Computed values

r2SCAN+rVV10 run on Fe3 Sb2 Ti2 in R3m, #160 finished: formation energy from the elements = -0.25 eV atom⁻¹
DFT (r2SCAN) run on K6LaSb3 in C2/m finished: formation energy from the elements = -0.72 eV atom⁻¹
DFT (r2SCAN) run on Ga1 In1 Mg3 O6 in R3m, #160 finished: formation energy from the elements = -2.48 eV atom⁻¹
DFT (PBE) run on W2Al in I4/mmm finished: formation energy from the elements = 0.02 eV atom⁻¹
DFT (PBEsol) run on Al1 C3 Mn2 V2 in P6₃/mmc, #194 finished: formation energy from the elements = -0.40 eV atom⁻¹
DFT (r2SCAN) run on Bi1 Te1 Tl2 in I4/mcm, #140 finished: formation energy from the elements = -0.17 eV atom⁻¹
DFT (PBE) run on MgB4 in Pnma finished: formation energy from the elements = -0.14 eV atom⁻¹; vs experiment: formation enthalpy = -105.1 kJ/mol (298 K)
DFT (r2SCAN) run on Na1 Pb6 Pr1 in P6₃/mmc, #194 finished: formation energy from the elements = -0.32 eV atom⁻¹
r2SCAN+rVV10 run on Ra2 Sr1 Te6 in I422, #97 finished: formation energy from the elements = -1.34 eV atom⁻¹
DFT (PBE) run on B4 Ca2 Ir5 in Fmmm, #69 finished: formation energy from the elements = -0.62 eV atom⁻¹
r2SCAN+rVV10 run on B2 F8 Zn1 in P-3, #147 finished: formation energy from the elements = -2.95 eV atom⁻¹
DFT (PBE) run on SmZn3 in Cmcm finished: formation energy from the elements = -0.32 eV atom⁻¹
DFT (r2SCAN) run on Mn1 P4 V1 in Cm, #8 finished: formation energy from the elements = -0.47 eV atom⁻¹
r2SCAN+U+rVV10 run on CsTlCr2Cl6 in Cc finished: formation energy from the elements = -1.54 eV atom⁻¹
r2SCAN+rVV10 run on RbOH·3H₂O in Amm2, #38 finished: formation energy from the elements = -1.19 eV atom⁻¹
DFT (PBE) run on F3 Y1 in Pnma, #62 finished: formation energy from the elements = -4.11 eV atom⁻¹; vs experiment: formation enthalpy = -1718.8 kJ/mol (298 K)
r2SCAN+D4 run on As8 S14 in P-1, #2 finished: formation energy from the elements = -0.03 eV atom⁻¹
DFT (PBE) run on Mn2 Ni1 O5 in P-1, #2 finished: formation energy from the elements = -1.43 eV atom⁻¹
DFT (r2SCAN) run on Pb1 Y3 in Pm-3m, #221 finished: formation energy from the elements = -0.38 eV atom⁻¹
DFT (PBE) run on LaRuGe3 in I4mm finished: formation energy from the elements = -0.62 eV atom⁻¹
DFT (PBE) run on K2 P2 Pd1 in Cmcm, #63 finished: formation energy from the elements = -0.55 eV atom⁻¹
r2SCAN+rVV10 run on montroydite (HgO) finished: formation energy from the elements = -0.38 eV atom⁻¹; vs experiment: formation enthalpy = -90.83 kJ/mol (yellow, orthorhombic, 298 K)
r2SCAN+D4 run on Bi1 Br5 Nb1 Se2 in F222, #22 finished: formation energy from the elements = -0.84 eV atom⁻¹
r2SCAN+rVV10 run on Bi2 O3 in C2/m, #12 finished: formation energy from the elements = -1.25 eV atom⁻¹; vs experiment: Bi2 O3 (P21/c): formation enthalpy = -1.21 eV/atom